{"compound": "NaY3F10", "space_group": "Fm-3m", "method": "r2SCAN", "electron effective mass [electron masses]": 0.81}
{"compound": "C₁₆H₁₄N₄O₅", "space_group": "P-1, triclinic", "method": "r²SCAN+rVV10", "electron effective mass [electron masses]": 3.70}
{"compound": "Ca1 Mg1 O6 Ti2", "space_group": "R3, rhombohedral", "method": "r2SCAN", "electron effective mass [electron masses]": 5.70}
{"compound": "F5 Fr1 Ni1 Pd1", "space_group": "Imma, orthorhombic", "method": "r²SCAN+U", "electron effective mass [electron masses]": 3.40}
{"compound": "yttrium oxide", "space_group": "P2₁/m, monoclinic", "method": "r2SCAN", "electron effective mass [electron masses]": 1.50}
{"compound": "In1 Mn1 Te3 Y1", "space_group": "Pnma, orthorhombic", "method": "r²SCAN+rVV10", "electron effective mass [electron masses]": 1.60}
{"compound": "Cu5 Na8 O10", "space_group": "Cm, monoclinic", "method": "r2SCAN", "electron effective mass [electron masses]": 1.30}
{"compound": "C₃H₁₂BiCl₃N₆S₃", "space_group": "Cc, monoclinic", "method": "r²SCAN+rVV10", "electron effective mass [electron masses]": 2.20}
{"compound": "C9H13CuIN9S3", "space_group": "P-1", "method": "r²SCAN+rVV10", "electron effective mass [electron masses]": 15.00}
{"compound": "Ba2 La2 Mg1 O12 Ti3", "space_group": "R-3m, rhombohedral", "method": "r2SCAN", "electron effective mass [electron masses]": 1.30}
{"compound": "C₉H₁₄N₂O₂", "space_group": "P-1, triclinic", "method": "r²SCAN+rVV10", "electron effective mass [electron masses]": 15.00}
{"compound": "Cs1 I6 K2 Rb3", "space_group": "C2/m, monoclinic", "method": "r²SCAN+rVV10", "electron effective mass [electron masses]": 0.35}
{"compound": "Cu1 F7 Rb4", "space_group": "C2/m, monoclinic", "method": "r2SCAN", "electron effective mass [electron masses]": 3.40}
{"compound": "Cd3 Na3 O8 Re1", "space_group": "R-3m, rhombohedral", "method": "r2SCAN", "electron effective mass [electron masses]": 1.80}
{"compound": "EuB2S4", "space_group": "P21/c", "method": "r2SCAN", "electron effective mass [electron masses]": 1.60}
{"compound": "Au1 Ba1 La1 Te3", "space_group": "Cmcm, orthorhombic", "method": "r²SCAN+rVV10", "electron effective mass [electron masses]": 0.78}
{"compound": "O8 P2 Ti1 V1", "space_group": "P1, triclinic", "method": "r²SCAN+U", "electron effective mass [electron masses]": 33.00}
{"compound": "BiHP4O12", "space_group": "P-1", "method": "r2SCAN", "electron effective mass [electron masses]": 2.20}
{"compound": "Cl6 Ir1 Li1 Rb1", "space_group": "P312, trigonal", "method": "r²SCAN+rVV10", "electron effective mass [electron masses]": 13.00}
{"compound": "Ba1 F6 V1", "space_group": "P-1, triclinic", "method": "r²SCAN+U", "electron effective mass [electron masses]": 9.40}
{"compound": "Br5 Pm2", "space_group": "P2₁/m, monoclinic", "method": "r²SCAN+rVV10", "electron effective mass [electron masses]": 1.80}
{"compound": "C₁₂H₃₀N₂O₇", "space_group": "R3, rhombohedral", "method": "r²SCAN+rVV10", "electron effective mass [electron masses]": 6.00}
{"compound": "Sr3Lu2O5Br2", "space_group": "I4/mmm", "method": "r2SCAN", "electron effective mass [electron masses]": 0.43}
{"compound": "Bi2 P1 Sb1 Sr6", "space_group": "P2₁/c, monoclinic", "method": "r²SCAN+rVV10", "electron effective mass [electron masses]": 0.17}
{"compound": "S1 Se1 Zr1", "space_group": "Pmn2₁, orthorhombic", "method": "r²SCAN+rVV10", "electron effective mass [electron masses]": 0.96}
{"compound": "Br6 Pu1 Sn1", "space_group": "C2/m, monoclinic", "method": "r²SCAN+rVV10", "electron effective mass [electron masses]": 13.00}
{"compound": "Rb3Ag3MgCl8", "space_group": "R-3m", "method": "r²SCAN+rVV10", "electron effective mass [electron masses]": 0.40}
{"compound": "Cu3 O12 Sr1 Zr4", "space_group": "Im-3, cubic", "method": "r2SCAN", "electron effective mass [electron masses]": 3.60}
{"compound": "Cl4 Cr1 In1", "space_group": "C2/c, monoclinic", "method": "r²SCAN+U+rVV10", "electron effective mass [electron masses]": 2.40}
{"compound": "K2PtRh2O6", "space_group": "C2/m", "method": "r2SCAN", "electron effective mass [electron masses]": 1.70}
{"compound": "C13H15ClO7", "space_group": "P1", "method": "r²SCAN+rVV10", "electron effective mass [electron masses]": 3.10}
{"compound": "Sr4Ti3Nb2O15", "space_group": "R-3m", "method": "r2SCAN", "electron effective mass [electron masses]": 0.62}